Task: estimate the r2SCAN+SOC result for Nb3Mo3Ge2Si (P-62m).
Answer: formation energy -0.49 eV per atom